Calculated properties

hexagonal delafossite FeAgO$_{2}$, (10$\bar{1}$0) facet, terminated by AgO$_{2}$ over 2 Fe, from the bulk band edges by r²SCAN+U → E$_{vac}$ − E$_{VBM}$ 5.82 eV
m-HfO$_{2}$, N$_{O}$–F$_{O}$ by HSE06 → metastable (2+/+) charge transition level above the VBM 1.71 eV, metastable (2+/+) charge transition level below the CBM 3.97 eV, metastable (+/0) charge transition level above the VBM 1.22 eV, metastable (+/0) charge transition level below the CBM 4.47 eV